An In substitutional on Al (In_Al) (4-fold site) in Al2NP [R3m] (1-in-14 replacement) was studied in LDA, where its calculated energy of the lowest unoccupied state relative to the highest occupied state equals 0.000 eV. Within LDA, the (10-10) facet of hexagonal iron monotelluride [P63/mmc] (7.1 Å thick film) is found to have a total magnetic moment per atom of 1.10 μB per atom. In2Al5GaAs5N3 [Pm] was studied in PET-MAD-S 1.6 (machine-learned potential), where its mean atomic volume equals 18.4 A^3/atom. The (11-20) facet of Y3C2Br [P-3m1] (7.2 Å thick film) was studied in PET-OMat-S (machine-learned potential), where its surface energy σ equals 1.20 J/m².